Simulation summary

Formula	Space group	System	Method	Remark	Result
Ge<sub>3</sub>Sb<sub>6</sub>SeS<sub>2</sub>Te<sub>9</sub>	-	isolated sheet	LDA	-	theoretical bandgap 0.23 eV
calcium tin fluoride (CaSnF<sub>6</sub>)	R-3, #148	Sn-site Ga, site fraction 1/4	SevenNet-l3i5 (machine-learned potential)	-	ΔE<sub>sub</sub> 1.92 eV
anticotunnite Cs<sub>2</sub>Se(001) surface	-	21.4 Å thick layer	HSE06@PBE	-	electron affinity χ 1.08 eV
SrGeTeS<sub>6</sub>(11-20) surface	P312, #149	12.7 Å thick layer	PBE	doubtful: the cells may differ in a second way, such as a distortion that only some of them made, so their differences needn't come from the stated change	electron affinity χ 4.64 eV
GaAl3As3Sb	R3m	neutral As-on-Al antisite, 32-atom cell, from the pure elements	r2SCAN	-	E<sub>f</sub> 2.27 eV
iron scandium oxide (FeScO<sub>3</sub>)	R32, #155	neutral Sc vacancy, supercell of 40 atoms	BLYP	-	total spin magnetic moment of the cell 3 μ_B; maximum local spin moment 3.663 μ_B
niobium tungsten silicide (NbWSi<sub>4</sub>)	Cmmm, #65	(010) surface, 8.0 Å thick layer	PBE	-	DOS within ~0.2 eV of E<sub>F</sub> 0.430 states/eV per atom
CoAl2	I4/mmm	(001) surface, 12.4 Å film	WC	doubtful: it includes the strain energy of another functional's geometry	surface formation energy 1.77 J m⁻²